Simulation summary

r2SCAN+rVV10 gives the reaction C3H9OSi* + H* → C3H10OSi at a full inhibitor layer of chlorotrimethylsilane (bound by SiMe3Cl + H* → SiC3H9* + HCl; 2.7 per nm²) on amorphous Al2O3 with 7.2 OH per nm² (1.11 nm² cell) (remark: one patch of a glass that a learned potential made; the slab has a lower form) a q_Bader of the reacting Al atom at the transition state of 2.59 e and a q_Bader of the reacting H atom at the transition state of 0.64 e. HSE06 on r2SCAN geometries predicts that an O atom (bonded to 1 Ga and 2 Zn at 1.81 to 1.93 Å) in amorphous oxide with a metal composition of In:Ga:Zn = 1:1:2 (quenched, defect-free, sample ID 6) (remark: such values missed their lab check; a learned potential made the glass) has a ¹⁷O quadrupole coupling C_Q (eQV_zz/h) of 4.57 MHz. LDA + Kubo-Greenwood on PBEsol geometries predicts that randomly placed Rh atoms on Al sites in rhodium aluminide [Pm-3m] (6.1 defects per 100 lattice sites, i.e. 12% of the Al sublattice, static lattice, directionally averaged) (remark: not checked against measurements) has an electrical resistivity in the T → 0 limit of 172 μΩ·cm and a ρ_res/c (c = defect concentration) of 28 μΩ cm per % of sites. HSE gives a defect pair of the oxygen self-interstitial and a silicon dopant on a gallium site in IGZO [P2/m] (ordered cation arrangement, most stable geometry at each charge q) (remark: the pair may not be bound; the supercell may bias an open shell's anisotropy; not checked against measurements) a change in charged-state formation energy at EF = VBM, q = +2, hydrostatic ΔV/V = -1.5% of 179 meV, a change in charged-state formation energy at EF = VBM, q = +2, hydrostatic ΔV/V = +1.5% of -175 meV, a strain-induced shift in formation energy under -2% in-plane biaxial strain on (001), q = +2, EF = E_VBM of -398 meV, a strain-induced shift in formation energy under +2% in-plane biaxial strain on (001), q = +2, EF = E_VBM of 305 meV, a ΔE^f (q = +2, EF = Ev, σ ∥ [100], ε = -1%) of -18 meV and a ΔE^f (q = +2, EF = Ev, σ ∥ [100], ε = +1%) of 14 meV. HSE06 on r2SCAN geometries gives an extra K atom in amorphous Ga2O3 (charge +1, mean over cells) (remark: not checked against measurements; a learned potential made the glass; a lower path may be missing) a migration barrier over 10 Å from the lowest-energy site of 3.59 eV. HSE06 (partly with r2SCAN force constants) + T-matrix predicts that Sn on C's site in 3C-SiC [F-43m] (neutral) (remark: not checked against measurements) has a ν_res for phonon scattering of 3.9 THz. RPBE ΔSCF on r2SCAN+rVV10 geometries gives a Ru atom (in C8H10O2Ru; bonded to 6 C, and to 2 Co of the surface) of the adsorbed product of the step Ru(dmbd)(CO)3 → Ru(dmbd)(CO)2* + CO* (dmbd = 2,3-dimethylbutadiene) on bare Co(0001) (coverage 1.19 per nm²) (remark: not checked against measurements; the product may have lower forms; less sure for a transition metal in a compound) a core-level Ru 3d5/2 binding-energy shift (relative to Ru bonded to 7 C in gaseous Ru(dmbd)(CO)3, after adding the adsorbate-free surface's work function) of -2.38 eV. r²SCAN predicts that C_i at the Σ3(111)[1-10] STGB in bcc Mo (GB coverage of one C atom per 0.17 nm², uniaxial strain along the GB normal at 0 K with no lateral strain, 30-site bicrystal supercell, shortest dimension 4.5 Å, 14 Å between GBs, zero strain at the solute-free bicrystal length, positive in tension) (remark: a rearranged structure's, as it has already given way in part) has a normal stress under 18% tensile strain of 32.8 GPa, a normal stress under 21% tensile strain of 35.2 GPa, a normal stress under 24% tensile strain of 37.7 GPa and a normal stress under 25.5% tensile strain of 38.6 GPa. RPBE//rev-vdW-DF2 gives the reaction Ni(tmeda)(C2H5)Cl* → Ni(tmeda)Cl* + C2H5* on Al/Ni-terminated NiAl(110) (tmeda: tetramethylethylenediamine) (remark: this method puts whole depositions too far uphill) an energy change of the surface reaction, each species adsorbed on its own of -0.45 eV. r2SCAN-D4//rev-vdW-DF2 predicts that solid Rh(hfac)(C2H4)2 (molecular crystal, SG Pnma, 4 f.u./primitive cell) (remark: the same calculation in rev-vdW-DF2 missed its lab check on differences between like compounds; melting and decomposition are ignored; this method overstates metal-organics' vapor pressures, on average over tenfold) has a log₁₀[p_vap(-25 °C)/Pa] of -1.4, a log₁₀[p_vap(25 °C)/Pa] of 1.6, a log₁₀[p_vap(75 °C)/Pa] of 3.8 and a temperature at which the vapour pressure of the solid reaches 1 Torr of 309 K. r2SCAN on r2SCAN+rVV10 geometries gives the 180° domain boundary on (21-30) in wurtzite Ga0.565Sc0.435N (array of kinks spaced 2.5 cells apart on an IDB*, wall moves as the kinks move, one random distribution of the atoms over 216 sites) (remark: not checked against measurements) a wall energy of 212 mJ/m². r2SCAN+rVV10 gives an unsupported 8-cation-layer (011) slab cleaved from ferroelectric o-ZrO2 (Pca21) (c as the polar axis, uptake of 2 H2O per surface plus transfer of 1 H⁺ from the positive to the negative surface, cell area 38 Å²) (remark: not checked against measurements; sensitive to the arrangement of H; the k-mesh can miss a band edge) an ionisation energy of the positively polarised face of 7.12 eV, an ionization energy (IE) at the face with negative polarization charge of 5.99 eV, an electron affinity (positive polarization face) of 2.84 eV, a P− surface electron affinity of 1.71 eV and a theoretical electronic band gap (counting any surface states) of 4.28 eV. r2SCAN+rVV10 predicts that Si(OEt)4 adsorbed on bare Ru(0001) (adsorbed without dissociation, 0.99/nm²) (remark: this method missed its lab check) has an adsorption energy E_ads (negative = exothermic) of -2.06 eV. transition-state theory on rev-vdW-DF2//r2SCAN+rVV10 predicts that the reaction Si2Cl6 → Si(SiCl3)Cl2* + Cl* on clean (111) surface of copper (0.88 nm² periodic slab, gas held at 10 Pa) (remark: this method missed its lab check on sticking probabilities; a lower, reacted state exists; with estimated vibrations) has a lg(r_net / s⁻¹) per site, competing pathways excluded, T = 150 °C of -4.2, a lg(r_net / s⁻¹) per site, competing pathways excluded, T = 250 °C of -3.4, a lg(r_net / s⁻¹) per site, competing pathways excluded, T = 350 °C of -2.9 and a lg(r_net / s⁻¹) per site, competing pathways excluded, T = 450 °C of -3.1. B2GP-PLYP-D3(BJ)//ωB97X-D3(BJ) predicts that cleavage of the Zr(SiH3)Cl2–Cl bond in gas-phase Zr(SiH3)Cl3 (remark: not checked against measurements) has a dissociation energy at 0 K of 5.19 eV. r²SCAN gives Gd-doped polar orthorhombic Hf0.5Zr0.5O2 (Pca2₁) with Gd on 6.25% of cation sites and charge-compensating vacancies on 1.56% of O sites ((111) layer under equibiaxial strain of -1%, one Hf15Zr15Gd2O63 special quasi-random cell, domain-wall-free switching with interchange of spacer and polar sublayers) (remark: the same calculation in r2SCAN+rVV10 missed its lab check; real films switch at far lower fields) an ideal coercive field from the steepest point of the switching energy profile, forward of 10.3 MV/cm and an intrinsic Ec from the steepest slope of the path (backward) of 7.6 MV/cm. ωB97M-V//ωB97X-D3(BJ) predicts that the gas-phase dissociative ionization e⁻ + SnCl3(OEt) → SnCl2(OEt)⁺ + Cl + 2 e⁻ (remark: not checked against measurements) has a thermochemical threshold Eth(0 K) of 11.81 eV. HISS predicts that a lead dopant on a silicon site in β-silicon nitride (net spin moment: 0 μB for charge 0, 1 μB for charge -1) (remark: one charge is never the lowest (negative U); such barriers missed their lab check, and real ones can be far lower) has a classical electron capture barrier at charge 0 from the configuration coordinate diagram of 0.24 eV and a ΔEb for e⁻ capture (Marcus), initial charge state 0 of 0.19 eV. transition-state theory on rev-vdW-DF2//r2SCAN+rVV10 gives the reaction PH3(g) → PH2* + H* (dissociative adsorption) at the two atoms of one dimer (bare Si and bare Si) on clean Si(001)-2×1 with one Sb atom at the nearest top-layer site of the same type, not bonded to the site (lateral cell area of 2.36 nm²) (remark: r2SCAN+rVV10 missed its lab check on barriers; the adsorbed state is at another site) a log10 k (s⁻¹) for barrier crossing from the adsorbed state, 400 °C of 7.7, a log10 k (s⁻¹) for barrier crossing from the adsorbed state, 600 °C of 8.8, a log10 k (s⁻¹) for barrier crossing from the adsorbed state, 800 °C of 9.5 and a log10 k (s⁻¹) for barrier crossing from the adsorbed state, 1000 °C of 10.0. r2SCAN+rVV10 gives a top La atom (originally bonded to 9 F) carrying 1 I (the surface has 1 F fewer) on LaF3(0001) facet (A = 1.33 nm² per surface cell) a Bader charge q of the lanthanum atom of 2.34 e, a Δz(La), outward positive of 0.01 Å, a minimum La-surface bond length of 2.41 Å and a number of surface atoms still bonded to the La atom of 8. HSE06 on r2SCAN+rVV10 geometries gives Al,Ta-codoped polar orthorhombic Hf0.5Zr0.5O2 (Pca2₁) with 3.12% Al and 3.12% Ta on the cation sites (zero stress, one Hf15Zr15AlTaO64 SQS supercell, best unconstrained minimum-energy path found for switching 32 f.u.) (remark: not checked against measurements) an energy barrier for polarization reversal of 38.6 meV per formula unit. r²SCAN gives an O atom (bonded to 2 Ga and 1 Zn; 3.54 Å from the defect) at an O vacancy holding one H (charge +1; as H on metal; the missing O was bonded to 1 In, 1 Ga and 1 Zn; nearest metals Ga at 1.8 Å, In at 2.1 Å, Zn at 2.5 Å, Ga at 2.8 Å and Zn at 3.4 Å) in amorphous oxide with a metal composition of In:Ga:Zn = 1:2:1 (remark: such values missed their lab check; a learned potential made the glass) a ¹⁷O quadrupole coupling C_Q (eQV_zz/h) of 5.11 MHz and an EFG asymmetry parameter η of 0.51. r2SCAN+rVV10 gives a 5-layer stack of WSe2 in AbA CaC AcA CaC AcA stacking (stacking notation starts at the bottom, capitals mark anions) a van der Waals gap between the facing atomic planes of layers 1 and 2 from the bottom of 3.281 Å, a van der Waals gap between the facing atomic planes of layers 2 and 3 from the bottom of 3.261 Å, a van der Waals gap between the facing atomic planes of layers 3 and 4 from the bottom of 3.261 Å and a van der Waals gap between the facing atomic planes of layers 4 and 5 from the bottom of 3.268 Å. DD-PBE0 predicts that N on O's site in amorphous In-Ga oxide (In:Ga = 1:1) (at an O site originally bonded to Ga at 1.84 Å, Ga at 1.85 Å, In at 2.18 Å) (remark: a learned potential made the glass; not checked against measurements, and a related check on crystals missed; one site in one model) has a reaction energy ΔE for V_O (charge 0) + ½N2 → filled site (charge -1) with EF at the conduction band minimum (negative if favourable) of -0.58 eV and a reaction energy ΔE for V_O (charge +2) + ½N2 → filled site (charge -1) with EF at the conduction band minimum (negative if favourable) of -2.09 eV. dielectric-dependent range-separated hybrid r2SCAN predicts that CO substituting for S in freestanding monolayer 2H-MoS2 has a stable charge state at midgap Fermi level of 0.00 e, a most positive stable charge state of 1 e and a stable charge state, min. of -1 e. r²SCAN predicts that an O atom (bonded to 2 In and 1 Zn at 1.89 to 2.07 Å) in amorphous oxide with a metal composition of In:Ga:Zn = 2:2:1 (quenched, defect-free, sample ID 2) (remark: such values missed their lab check; a learned potential made the glass) has a ¹⁷O quadrupole coupling C_Q (eQV_zz/h) of 5.91 MHz and an EFG asymmetry parameter η of 0.41. r²SCAN predicts that interstitial oxygen near the interface between amorphous SiO2 and the underlying amorphous InGaZnO4 (1.1 Å inside a-InGaZnO4 from interface 2, coordinated by 3 In (q = +2) or by 1 Ga and 2 Zn (q = -2), EF = EV of a-InGaZnO4, O2 molecule reference) (remark: one site in one model; not checked against measurements) has a defect formation energy in charge state -1 of 1.73 eV. B2GP-PLYP-D3(BJ)//ωB97X-D3(BJ) gives gaseous Hf(MeCp)Me (name: methyl(methylcyclopentadienyl)hafnium) a ΔE_elec(triplet − singlet) of 0.14 eV. transition-state theory on r2SCAN+rVV10 gives tetrakis(dimethylamido)zirconium adsorbed on a full inhibitor layer of acetylacetone (enol) (bound by Hacac → C5H7O2* + ½ H2; 3.4 per nm²) on clean TiN (100) facet (slab cell with a surface area of 1.78 nm²) (remark: not checked against measurements; its electronic state is in doubt; with estimated vibrations) a log10 of the molecular desorption rate constant in s⁻¹ at 150 °C of 11.9. RPBE//r2SCAN+rVV10 gives the reaction Si-H* + InMe3 → Si-InMe2* + CH4 (ligand exchange on a hydrogen-ended surface) on Si(100)-2×1 with both atoms of every dimer capped by a single H (lateral cell area of 1.18 nm²) (remark: not checked against measurements) a transition-state energy relative to the adsorbed state of 1.16 eV, an apparent barrier referenced to separated reactants of 1.43 eV, a barrier for the back reaction of the adsorbed products of 2.10 eV and an overall reaction barrier, maximum energy rise from any state to a subsequent state, including product desorption of 1.43 eV. r2SCAN-D4//ωB97X-D3(BJ) gives the polar dissociation of an isolated Mo(CO)2(N2) molecule to Mo(CO)(N2)⁻ and CO⁺ by electron impact (remark: not checked against measurements; the double hybrid and the other functionals disagree; a ground state's spin is unsure) a thermochemical threshold Eth(0 K) of 14.82 eV. r2SCAN+rVV10 predicts that Al adatom on a free-standing 1H-MoSe2 monolayer with a V_Se2 column vacancy (top and bottom Se of the same column missing) (at the relaxed adatom position) (remark: this method missed its lab check) has a distance from the sheet's mid-plane of 2.65 Å.